DFT results

formula, symmetry, method, result
triclinic Cu2Fe3Nb(PO4)6, "P1, #1", HSE06, calculated least direct gap 3.08 eV
orthorhombic Cs2MgPo2, "Ibam, #72", HSE06, calculated least direct gap 2.55 eV; calculated band gap with spin-orbit coupling 1.83 eV; calculated least direct gap with spin-orbit coupling 1.83 eV
monoclinic Na3CoF7, "Cm, #8", HSE06, calculated least direct gap 2.08 eV
rhombohedral WSb3(PO4)6, "R3, #146", HSE06, calculated least direct gap 1.63 eV; calculated band gap with spin-orbit coupling 1.12 eV
rhombohedral Tl2YInCl6, "R3, #146", HSE06, calculated least direct gap 3.55 eV; calculated band gap with spin-orbit coupling 3.33 eV; calculated least direct gap with spin-orbit coupling 3.40 eV
monoclinic CuMnIrO6, "C2/c, #15", HSE06, calculated least direct gap 1.50 eV
Mn(BH4)2, I41/acd, HSE06, calculated least direct gap 5.35 eV
monoclinic CaBi4S7, "Cm, #8", HSE06, calculated least direct gap 1.71 eV; calculated band gap with spin-orbit coupling 1.00 eV; calculated least direct gap with spin-orbit coupling 1.05 eV
orthorhombic Nb2Pd3S8, "Pbam, #55", HSE06, calculated least direct gap 1.36 eV; calculated band gap with spin-orbit coupling 1.23 eV
tetragonal SrSnS2, "P4/mmm, #123", HSE06, calculated least direct gap 0.26 eV; calculated band gap with spin-orbit coupling 0.17 eV; calculated least direct gap with spin-orbit coupling 0.17 eV
trigonal RbPaNb2O8, "P-3m1, #164", HSE06, calculated least direct gap 5.39 eV; calculated band gap with spin-orbit coupling 5.17 eV; calculated least direct gap with spin-orbit coupling 5.27 eV
CaGa2As2, R-3m, GW (G0W0 from HSE06), calculated least direct gap 0.75 eV; quasiparticle weight at valence top 0.77; quasiparticle weight at conduction bottom 0.78; calculated band gap with spin-orbit coupling 0.69 eV; calculated least direct gap with spin-orbit coupling 0.75 eV